[r2SCAN (on a learned potential's structures, which DFT didn't relax again where its forces were small, with any size correction from that potential's own relaxations)] RbMgBO3 (P213): migration barrier for vacancy-mediated Mg diffusion = 3.96 eV